Calculated properties

B2 Ga1 P3 [I-4m2] was studied in GGA-PBEsol, where its elastic tensor component C13 equals 75.96 GPa, its elastic tensor component C33 equals 262.1 GPa, its elastic tensor component C44 equals 114.0 GPa, its Hill-averaged Poisson ratio equals 0.197, its Vickers hardness (empirical model) equals 15.25 GPa and its isotropic aggregate V_P equals 8.591 km s⁻¹.